First-principles data

formula & space group & functional & remark & net magnetic moment [μB per atom] \\
\hline
rhombohedral Zr$_8$O$_2$N$_3$ & R-3m & hybrid DFT (HSE06) & - & 0.0 \\
tetragonal Ba$_{23}$Sr$_8$PdO$_{32}$ & P4/mmm & r2SCAN0 & the magnetic order is undecided & 0.0 \\
orthorhombic KOCN (potassium cyanate) & Ima2 & PBE0 & - & 0.0 \\
monoclinic NiAl$_{31}$Bi$_{16}$P$_{16}$ & C2 & r2SCAN+rVV10 & the magnetic order is undecided & 0.0 \\
orthorhombic Y$_2$ZrPd$_3$Al$_3$ & Amm2 & r2SCAN+rVV10 & - & 0.0 \\
Cu2ZnSiTe3S & P1 & DFT (r2SCAN) & - & 0.0 \\
V & Im-3m & DFT (r2SCAN) & - & 0.0 \\
HfMn & Fd-3m & DFT (r2SCAN) & - & 0.0 \\
tetragonal PtBe$_8$Sn$_3$Si$_4$As$_{16}$ & I-4 & DFT (r2SCAN) & - & 0.0 \\
ZnSn(BO3)2 & R-3 & hybrid DFT (HSE06) & - & 0.0 \\
tetragonal Zr$_3$As & P4$_2$/n & DFT (r2SCAN) & - & 0.0 \\
trirutile-type Al$_2$TeO$_6$ & - & r2SCAN+U+rVV10 & - & 0.0 \\
Ge7WF32 & R3m & optB86b-vdW & the magnetic order is undecided & 0.0 \\
orthorhombic AuGeTe & Pmn2$_1$ & r2SCAN+rVV10 & - & 0.0 \\
triclinic Er$_2$(SeO$_3$)$_3$ (erbium selenite) & P-1 & DFT (r2SCAN) & 4f moments left out & 0.0 \\
tetragonal Hf$_3$GeO$_8$ & I-42m & DFT (r2SCAN) & - & 0.0 \\
orthorhombic HfBi & Cmcm & DFT (r2SCAN) & - & 0.0 \\
Ca2NiWO6 & P21/c & DFT (r2SCAN) & - & 0.0 \\
triclinic SiAsS & P-1 & optB86b-vdW & - & 0.0 \\
inverse spinel magnesium indium oxide & Imma & hybrid DFT (HSE06) & - & 0.0 \\
triclinic Cu$_8$Hg$_3$WSi$_4$Te$_8$Se$_8$ & P1 & r2SCANh & - & 0.1 \\
tetragonal MnPt$_5$In & P4/mmm & DFT (r2SCAN) & - & 0.6 \\
cubic Er$_4$CuS$_3$ & Pm-3m & DFT (r2SCAN) & 4f moments left out & 0.0 \\
monoclinic Al$_5$Sb$_3$Te$_3$ & Cm & DFT (r2SCAN) & - & 0.0 \\
tetragonal Ba$_8$Zr$_7$TiO$_{24}$ & P4mm & r2SCAN0 & - & 0.0 \\
orthorhombic Ag$_2$BeSiO$_4$ & Pca2$_1$ & DFT (r2SCAN) & - & 0.0 \\
tetragonal EuPb & P4/mmm & DFT (r2SCAN) & - & 0.0 \\
orthorhombic Y$_3$Ni$_6$Sn$_5$ & Immm & DFT (r2SCAN) & - & 0.0 \\
triclinic Mg$_8$Hg$_3$RuS$_{12}$ & P1 & DFT (r2SCAN) & - & 0.1 \\
rhombohedral NiCN$_2$ (nickel carbodiimide) & R-3m & r2SCAN+rVV10 & - & 0.0 \\
orthorhombic V$_2$Rh$_5$Ge & Pbam & DFT (r2SCAN) & - & 0.0 \\
tetragonal K$_2$(ClO$_4$)Cl & P4/nmm & DFT (r2SCAN) & - & 0.0 \\